First-principles data

DFT (r2SCAN) gives WGeSi(001) in Cmcm (6.9 Å thick layer) (remark: doubtful: it includes the strain energy of another functional's geometry) a surface energy of 2.04 J/m².

DFT (r2SCAN) gives a neutral silicon-site vacancy (VSi) in zinc silicate phase II (28 atoms per supercell) a mean outward shift of the defect site's first shell of neighbours of 0.208 Å and a largest shift of a host atom of 0.351 Å.

DFT-PBE predicts that Na3AsSe4(100) in P-421c (18.6 Å thick layer) has a calculated band gap of 0.71 eV.

BLYP gives Cr substituting for Ni in rutile NiF2 in P42/mnm (1 in 8) (remark: not the ground state; doubtful: it includes the strain energy of another functional's geometry) a substitution energy of -2.38 eV.

DFT-PBEsol gives neutral interstitial carbon (C(i)) in Be4ReGa in F-43m (24 atoms per supercell) a density of states within about 0.4 eV of the Fermi level of 0.350 states/eV per atom.

HSE06@PBE gives antifluorite lithium telluride(110) (11.5 Å thick layer) an ionization potential of 5.58 eV.

optB88-vdW predicts that SnSi4GeC4 in Cm has a volume of 13.4 Å³ per atom.

SCAN predicts that bcc gold has a density of states within about 0.4 eV of the Fermi level of 0.266 states/eV per atom.

DFT-PBE gives substitutional oxygen on the nitrogen site (ON) in Ti3CN2 in P-3m1 (1 out of 8) a lattice constant a of 3.030 Å, a lattice constant c of 7.406 Å, a mean distance from the doped site to its 6 nearest neighbours of 2.213 Å and a change in volume per atom of 0.394 %.

DFT (r2SCAN) gives Hf2TiC3(010) in Immm (6.8 Å thick layer) a calculated band gap of 0.00 eV.

WC gives Ti2PtAu(110) in P4/mmm (6.0 Å thick layer) a work function of 3.90 eV.

DFT-PBEsol predicts that Cd substituting for Sn in A15 Nb3Sn in Pm-3n (1 in 8) has a lattice constant a of 5.256 Å, a mean distance from the doped site to its 12 nearest neighbours of 2.948 Å and a change in volume per atom of -0.167 %.

HSE06@PBE gives Hg2ZnTe3 in C2 a calculated widest gap near the Fermi level of 0.832 eV and a calculated gap between filled and empty levels of 0.832 eV.

WC predicts that NbMo2(10-10) in P-3m1 (5.3 Å thick layer) (remark: doubtful: the cells may differ in a second way, such as a distortion that only some of them made, so their differences needn't come from the stated change) has a density of states within about 0.2 eV of the Fermi level of 1.129 states/eV per atom.

RPBE predicts that TiSnS4(110) in Imma (12.5 Å thick layer) (remark: doubtful: it includes the strain energy of another functional's geometry) has a surface energy of 0.09 J/m².

DFT (LDA) predicts that a neutral nickel-site vacancy (VNi) in La2NiSi3 in P-6m2 (pure-element reservoirs, 24-atom supercell) has a defect formation energy of 1.30 eV.

PBE+D3(BJ) predicts that substitutional arsenic on the sulfur site (AsS) (site 2 of 2) in Hf3S2Se3Te in P3m1 (1 out of 8) (remark: doubtful: the average over energy may be far from the value at the Fermi level itself, and can even change the other way) has a density of states within about 0.4 eV of the Fermi level of 0.193 states/eV per atom.

DFT-PBE predicts that neutral interstitial hydrogen (H(i)) in Mg3Zn2O5 in R-3m (40 atoms per supercell) has a largest shift of a host atom of 0.344 Å.

hybrid DFT (HSE06) predicts that NaCl-type strontium oxide(001) (13.0 Å thick layer) has a calculated smallest direct gap of 3.417 eV. Experimentally, bulk SrO (NaCl structure, Fm-3m) has a smallest direct gap of 5.79 eV (2 K, at X).

DFT (LDA) predicts that Pd3Cu in I4/mmm (remark: doubtful) has a density of states within about 0.4 eV of the Fermi level of 1.026 states/eV per atom.

DFT-PBEsol predicts that substitutional sulfur on the nitrogen site (SN) (site 1 of 2) in beta-silicon nitride (1 out of 24) has a substitution energy of 5.56 eV.

DFT-PBE gives PdNiSi2(100) in P21 (13.6 Å thick layer) a mean distance to the nearest neighbour of 2.377 Å, a distance between the film's outermost nuclei of 12.60 Å and a shortest distance between two atoms of 2.326 Å.

PBE0@PBE predicts that the (010) surface of Ga2AlAs3 in Imm2 (12.2 Å film) has a calculated smallest direct gap of 2.559 eV.

BLYP gives Li2NbBiO6(11-20) in R-3 (7.8 Å thick layer) an ionization potential of 6.80 eV.

revPBE+D3(BJ) gives Ni3Sn-type Mg3Cd(10-10) (10.9 Å thick layer) (remark: doubtful: it includes the strain energy of another functional's geometry) a surface energy of 0.98 J/m².

DFT (r2SCAN) predicts that In6SbAs2P3 in P31m has a lattice constant a of 7.426 Å, a lattice constant c of 7.060 Å, a density of 5.189 g/cm³, a mean distance to the nearest neighbour of 2.601 Å and a shortest distance between two atoms of 2.568 Å.

AM05 gives a neutral germanium-site vacancy (VGe) (site 3 of 3) in SnGe3Si2N8 in Pm (pure-element reservoirs, 28-atom supercell) (remark: doubtful: it includes the strain energy of another functional's geometry) a defect formation energy of 8.90 eV.

DFT-PBE gives tin carbide(10-10) in P63mc (H-capped slab of thickness 6.2 Å) an electron affinity of 2.49 eV.

PBE+D3(BJ) predicts that a nanosheet of NbMoSe4 in Pmma (2 monolayers) has a cleavage energy of 0.65 J/m².

DFT-PBEsol predicts that Ni2PdSb4(001) in C2/m (5.3 Å thick layer) has a work function of 4.39 eV.

DFT-PBE predicts that Sn2STe(11-20) in R-3m (8.5 Å thick layer) has an ionization potential of 4.63 eV.

DFT-PBE predicts that Ga substituting for Si (next to 4 Si and 4 Zr) in ZrSi2 in Cmcm (under +1.2% of biaxial strain in the (001) plane, 1 in 20) has a substitution energy of -0.04 eV.